1. wurtzite AlN co-doped with Ca (16.7% of cation sites) and Hf (16.7% of cation sites), +1% biaxially strained (0001) film, disorder represented by a single Al32Ca8Hf8N48 SQS, concerted polarization flip through the flat-layered hexagonal structure: PBEsol (remark: not checked against measurements) switching barrier 214.9 meV per formula unit, energy of the reversed state relative to the start, with the dopants left in place -15.1 meV per formula unit, spontaneous polarization (half the charge switched along c) 105.2 μC/cm²
2. single Ru atom adsorbed at an A-type, square-microfaceted step of Os(0001): transition-state theory on RPBE with r2SCAN+rVV10's prefactor (remark: the same calculation in r2SCAN+rVV10 missed its lab check on barriers) rate per path of hopping on the terrace (25 °C) 12 s⁻¹, rate per path of hopping on the terrace (100 °C) 2400 s⁻¹, rate per path of hopping on the terrace (250 °C) 1.1e+06 s⁻¹, rate per path of hopping on the terrace (400 °C) 3.1e+07 s⁻¹
3. InGaZnO4 quenched into the amorphous state at 3 K ps⁻¹, Zn atom (neighbours O at 1.91, 1.96 and 2.11 Å; H at 1.56 Å; nearest metal Ga at 2.88 Å; 1.56 Å from the defect) at an O vacancy holding one H (charge -1; as H on metal; the missing O was bonded to 1 In, 1 Ga and 1 Zn; nearest metals Ga at 1.6 Å, In at 1.9 Å, Zn at 1.9 Å, Ga at 3.2 Å and In at 3.5 Å): LAK on r2SCAN geometries (remark: such values missed their lab check; a learned potential made the glass; metals trap two of the electrons, and in HSE06 such forms are almost never as stable as charge +1; includes a lasting rearrangement of the glass; the sign means little, as η is near 1) quadrupole coupling C_Q of ⁶⁷Zn -30.4 MHz, field-gradient asymmetry η 0.98
4. Cl-covered Si0.5Ge0.5(100) surface (2×1, 1 Cl on each dimer atom), etch step H(g) → H (on the site's neighbour Ge), with the surface's Si-Ge parted (the first reaction of H• near the Si-Ge back bond of (*Ge)2SiCl2; once the site has reacted with 1 Cl2), near the site: one Ge that starts bonded to Si at 2.37, Si at 2.39, Si at 2.42 and Ge at 2.47 Å, 1.22 nm² cell: transition-state theory on r2SCAN+rVV10 (remark: this method missed its lab check on barriers; another bond may react more easily; includes the strain of a crowded layer; one random arrangement of the alloy; semilocal DFT tends to lower or remove radicals' barriers; the saddle may be that of another motion) log10 of the rate of crossing the barrier in s⁻¹ (from the gas at 1 Torr, per free site, 25 °C) 5.5, log10 of the rate of crossing the barrier in s⁻¹ (from the gas at 1 Torr, per free site, 250 °C) 5.4, log10 of the rate of crossing the barrier in s⁻¹ (from the gas at 1 Torr, per free site, 600 °C) 5.3
5. amorphous phase of In-Ga-Zn-O with 1:2:1 cation stoichiometry, Ga atom (bonded to 4 O; 1.93 Å from the defect) at an O vacancy (charge +2; the missing O was bonded to 1 In, 1 Ga and 1 Zn; nearest metals Ga at 1.9 Å, Zn at 2.1 Å, In at 3.0 Å, In at 3.1 Å and In at 3.4 Å): r2SCAN (remark: not checked against measurements; a learned potential made the glass; the structure isn't a minimum in HSE06; includes a lasting rearrangement of the glass; without the cell's charged background, about 0.2 eV higher per unit of positive charge; with the core hole its sign may differ) initial-state Ga 1s binding-energy shift (relative to its element's mean in the defect-free film) 0.79 eV, initial-state Ga 1s binding-energy shift (relative to the same atom without the defect) 0.58 eV
6. sapphire (Al2O3), tantalum in an interstitial position, charge +1, spin 1, about S6 symmetry, nucleus: Ta with 6 O at 2.15 Å and 2 Al at 2.30 Å, part of the defect and with the most spin: PBEsol on HSE06 geometries (remark: transition-metal guests' couplings missed their lab check; much of the isotropic part may be the PAW potential's error; the PAW potential made test molecules' isotropic parts too large; the orbital term is left out, and may be large; the isotropic part lacks core polarization) isotropic ¹⁸¹Ta hyperfine coupling a -360 MHz
7. SiO2(101) (α-cristobalite, 4.9 single silanols/nm²), band of the rock of CH3 bonded to C (mixed with the O-C stretch of CH2 bonded to C and O; C-C stretch of CH3 bonded to C; the 2nd highest in wavenumber of 3 such; one mode per cell) at the reacting site after the step O-H* + Hf(OEt)4 → O-Hf(OEt)3* + EtOH, 1.6 nm² supercell: rev-vdW-DF2 (remark: such values missed their lab check in r2SCAN+rVV10; the product may have lower forms) harmonic wavenumber 1083 cm-1
8. ZrN in Fm-3m, osmium diffusion by exchange with a vacancy, on the N sublattice, in a pair with one N vacancy: PBEsol on r2SCAN geometries (remark: the same calculation in r2SCAN missed its lab check) activation energy of diffusion at a fixed vacancy concentration 3.13 eV
9. amorphous In-Ga oxide (In:Ga = 1:1), O atom (bonded to 2 In and 1 Ga; 3.12 Å from the defect) at an O vacancy (charge 0; the missing O was bonded to 1 In and 2 Ga; nearest metals Ga at 1.5 Å, Ga at 1.7 Å, In at 2.3 Å, In at 3.5 Å and In at 3.6 Å): HSE06 on r2SCAN geometries (remark: such values missed their lab check; a learned potential made the glass) quadrupole coupling C_Q of ¹⁷O 3.12 MHz
10. zircon-type HfSiO4, hafnium-site vacancy complexed with titanium on the hafnium site, charge 0, atom: Hf with 7 O at 1.96 to 2.23 Å, 3.7 Å from the defect: PBEsol ΔSCF on r2SCAN geometries (remark: such values missed their lab check, which had only other elements; the frozen core may make Hf's shifts 10 to 20% too large) core-level Hf 4f binding-energy shift (relative to the perfect crystal) -0.26 eV
11. monoclinic ZrO2 in P21/c, niobium on the zirconium site complexed with hafnium on the zirconium site, charge -1, spin 1, about C1 symmetry, nucleus: Zr with 7 O at 2.07 to 2.26 Å, 3.43 Å from the atom with the most spin: HSE06 net spin on the atom (in its Voronoi cell) 0.009 electrons, net s spin on the atom (in its PAW sphere) 0.002 electrons, net d spin on the atom (in its PAW sphere) 0.006 electrons
12. adsorbate-free Co (0001) facet, Co atom (bonded to 2 C, and to 4 Co of the surface) of intact adsorbed CoCp2, coverage 1.19 × 10¹⁴ cm⁻²: r2SCAN ΔSCF on r2SCAN+rVV10 geometries (remark: its lab check passed, but had no case like this; partly dissociated, with a bond stretched by over 18%; its calibration, in a metal, may not carry over; at best metastable, as a reacted form is lower; about the mean of a spin-split line; less sure for a transition metal in a compound) core-level Co 2p3/2 binding energy (from the Fermi level, calibrated to one measured line) 777.95 eV
13. VSi2 in P6222, decohesion between adjacent (0001) planes, C40 structure, cleaved between layers 2.11 Å apart, both surfaces terminated by V and Si: r2SCAN (remark: r2SCAN probably overstates the clean faces' magnetism) rigid separation energy (at a rigid opening of 1.05 Å) 3.114 J/m², rigid separation energy (at a rigid opening of 1.4 Å) 3.613 J/m², rigid separation energy (at a rigid opening of 1.9 Å) 3.919 J/m², rigid separation energy (at a rigid opening of 2.6 Å) 4.100 J/m², rigid separation energy (at a rigid opening of 3.6 Å) 4.206 J/m², rigid separation energy (rigidly separated, far apart) 4.261 J/m²
14. ordered Hf0.5Zr0.5O2 in Pc, tungsten on the hafnium site complexed with nitrogen on the oxygen site, polar orthorhombic phase, Hf and Zr in alternate (001) planes, charge -1, spin 1, on the O site with 2 Hf and 2 Zr at a mean 2.19 Å, about C1 symmetry, nucleus: Zr with 6 O at 2.07 to 2.27 Å and 1 N at 2.09 Å, 3.4 Å from the atom with the most spin: DD-PBE0 on HSE06 geometries (remark: hardly checked against measurements for such a metal; the isotropic part is numerically unsure by about 3 MHz; the isotropic part lacks core polarization) isotropic ⁹¹Zr hyperfine coupling a -4.83 MHz
15. bimolecular surface step from Al(N(CH3)2)3* + NiCl2* to Al(N(CH3)2)3Cl* + NiCl* on Ni2Al3(10-11) terminated by Al atoms: rev-vdW-DF2 (remark: this method puts whole depositions too far uphill) reaction energy (each species adsorbed separately) 0.11 eV
16. 4H-SiC in P63mc, silicon-site vacancy complexed with gallium on the silicon site, both defect sites at hexagonal (h) Si positions, net magnetization 1 μB in charge state 0 and 2 μB in charge state -1, with charge state -1 in a metastable structure: r2SCAN (remark: the same atoms are lower as another defect; may be a broken-symmetry spin state; the spin is unsure; the pair isn't bound at some charges) mass-weighted displacement ΔQ between the charge states (0/-1) 0.69 amu^½ Å, largest displacement of an atom between the charge states (0/-1) 0.12 Å
17. gas-phase reaction ZrClI3 + HI → ZrI4 + HCl: transition-state theory with Eckart tunneling on ωB97M-V//ωB97X-D3(BJ) (remark: this method missed its lab check on rates) log10 of the rate constant in cm³ molecule⁻¹ s⁻¹ (100 °C, high-pressure limit) -20.0, log10 of the rate constant in cm³ molecule⁻¹ s⁻¹ (200 °C, high-pressure limit) -18.6, log10 of the rate constant in cm³ molecule⁻¹ s⁻¹ (300 °C, high-pressure limit) -17.7, log10 of the rate constant in cm³ molecule⁻¹ s⁻¹ (400 °C, high-pressure limit) -17.0
18. the transition state in the aqueous oxidation of the Si-H bond of Si-H at a corner of a ten-atom cage cut from silicon and capped with H, as on a (111) face (a cluster model of silicon) by H2O2 with HCl, 3 further explicit waters, etchant at 1 mol/L, its parts already together, one-step oxidation; at this point: Si-O forms, H-O forms, Si-H breaks, O-O breaks and 2 H transfers: ωB97M-V/SMD//B3LYP-D4 (remark: probably too high, as this functional overestimates saddles with a long O-O bond) Si-H Wiberg bond order (bond to the leaving group) 0.68, intrinsic atomic orbital charge on the central Si 0.07 e, intrinsic atomic orbital charge on the leaving H 0.00 e, Si-O Wiberg bond order (forming bond) 0.11
19. Mn_Ni substitution at the CSL Σ5 (210)[001] symmetric tilt boundary in CaF2-structured NiSi2, site of lowest segregation energy, one solute atom per 1.30 nm²: r2SCAN shortest Mn-Si distance from the solute 2.31 Å, Bader charge of the Mn solute -0.04 e, Hirshfeld magnetic moment of the Mn solute 0.00 μB, Voronoi volume of the Mn solute 12.2 Å³
20. substitutional N_O near the interface of SiO2 on a Si3N4 substrate, 2-coordinated site (all Si) in amorphous Si3N4, 0.3 Å away from interface 2: r2SCAN (remark: one site in one model; one charge is only metastable; the glass itself may hold the carrier; the same calculation in HSE06 missed its lab check) transition level above valence band of amorphous Si3N4 (+1/0) -0.36 eV
21. hydroxylated (0001) surface of hexagonal La2O3 with 10.0 OH groups per nm², reaction O-H* + O-La(C5H5)2* → (O)2La(C5H5)* + CpH (later ligand exchange; following O-H* + LaCp3 → O-La(C5H5)2* + CpH; the grafted La is bonded to one O and two OH of the surface), surface cell area 1.20 nm²: ωB97M-V//r2SCAN+rVV10 (remark: not checked against measurements) reaction energy (to the separated products) 2.00 eV, reaction energy (to the separated products, at the best site found) 1.97 eV, reaction energy (to the adsorbed products, before desorption) 1.21 eV, desorption energy of the gaseous product 0.79 eV
22. gaseous MoO2(OH), name: hydroxodioxomolybdenum: binary-encounter-Bethe (BEB) theory on G0W0 levels//ωB97X-D3(BJ) (remark: not checked against measurements) peak total electron-impact ionization cross section 9.71 Å², electron energy at the peak of the ionization cross section 91 eV
23. rutile GeO2 in P42/mnm, Fe on Ge's site, in its lowest form at each charge: DD-r2SCAN (remark: not checked against measurements) relaxation volume (charge -1, Fermi level at the valence band top) 4.9 Å³, relaxation volume (charge -1, Fermi level at the conduction band bottom) -3.4 Å³
24. cleavage reaction N2H4(a) → 2 NH2(a) on the NH-covered Ru(10-15) facet (8.9 NH per square nanometre), 1.35 nm² surface supercell: harmonic transition-state theory on optB88-vdW//rev-vdW-DF2 (remark: the same calculation in rev-vdW-DF2 missed its lab check on clean surfaces' barriers; the layer rearranges into a higher form than its reference, and a lower one may exist) log10 of the forward rate constant in s⁻¹ (200 °C) 7.2, log10 of the forward rate constant in s⁻¹ (300 °C) 8.2, log10 of the forward rate constant in s⁻¹ (400 °C) 8.9, log10 of the backward rate constant in s⁻¹ (300 °C, per site at unit coverages) -10.8
25. RuAl in Pm-3m, potassium diffusion by exchange with a vacancy, on the Ru sublattice, in a pair with one Ru vacancy: optB86b-vdW on r2SCAN geometries (remark: not checked against measurements; may not be converged with the cell's size) solute-vacancy binding energy (positive if they attract) 0.63 eV
26. reaction Mo((CH3)3CN)2Cl2* → Mo(CH3C(CH2)(CH3)N)((CH3)3CN)Cl2* + H* on Mo(110) precovered with 14.3 Zn per nm², 1.75 nm² surface supercell: harmonic transition-state theory on r2SCAN+rVV10//rev-vdW-DF2 (remark: the same calculation in rev-vdW-DF2 missed its lab check on clean surfaces' barriers; an adsorbed state may be short-lived; may be too fast, as any rise to the separated fragments isn't counted) log10 of the forward rate constant in s⁻¹ (200 °C) -4.3, log10 of the forward rate constant in s⁻¹ (300 °C) -1.4, log10 of the forward rate constant in s⁻¹ (400 °C) 0.7
27. normal Si–N bond at the polar-face nitrided SiO2/4H-SiC interfaces, 0.3 Å into the amorphous SiO2 from interface 1, the Si face, (0001), of 4H-SiC against nitrided SiO2, total charge 0, reaction: Si-N + HF → Si-F + H-N: r2SCAN+rVV10 (remark: one path at one site in one model; an end point may not be fully relaxed; the path dips below its start; not checked against measurements) reaction energy (final less initial state) 0.41 eV
28. tetragonal (P42/nmc) ZrO2:Ca with Ca at a cation-site fraction of 6.25% and compensating V_O at an O-site fraction of 3.12%, epitaxially strained to the (111) plane of the polar phase at 0% biaxial strain, in its own lowest-energy orientation, single Zr30Ca2O62 SQS: HSE06 on r2SCAN+rVV10 geometries (remark: not checked against measurements; the polar phase is strongly distorted) highest filled level relative to the polar Pca21 film's (aligned at the anions) -0.11 eV, lowest empty level relative to the polar Pca21 film's (aligned at the anions) 0.12 eV
29. H2 adsorbed on the H-precovered (11.7 nm⁻²), Al/Ir-terminated IrAl(110) surface, 1.02 nm² surface supercell: rev-vdW-DF2 net Bader charge on the adsorbate -0.01 e, work function change on adsorption -0.02 eV, highest harmonic wavenumber of the adsorbate 4279 cm-1
30. H-covered Si(110) with one adatom bound to each topmost Si, etch step (*Si)(*SiH)2SiH + H2O2(g) → (*Si)(*SiH)SiH(OH) + *SiH(OH) (H2O2 breaking the Si-Si chain bond), 1.25 nm² supercell: rev-vdW-DF2//r2SCAN+rVV10 (remark: not checked against measurements) reaction energy (from the separated reactants to the product) -3.77 eV
31. HfO2 (amorphous, 6.7 surface F per nm²), surface Hf atom (bonded to 5 O and F, and to F of the adsorbate; 3.2 Å below the adsorbate-free surface's top heavy atom) beside reacted ClF3 (split into ClF2 (on Hf) and F (on Hf)), coverage 0.84 × 10¹⁴ cm⁻²: PBEsol ΔSCF on r2SCAN+rVV10 geometries (remark: its lab check passed, but had no case like this; one small patch, and a learned potential made the glass; the surface is metastable, as it has a lower form; its calibration, in a metal, may not carry over; other products may be lower; less sure for a transition metal in a compound) core-level Hf 4f7/2 binding energy (from the vacuum level of the adsorbate-free surface, calibrated to one measured line) 22.14 eV
32. 2H-AlN, native nitrogen interstitial complexed with a native nitrogen interstitial, charge +1, C1 symmetry, local vibrational mode: the 3rd highest of 3, shared by the defect's N and N: HSE06 at r2SCAN's lattice harmonic wavenumber 1165 cm-1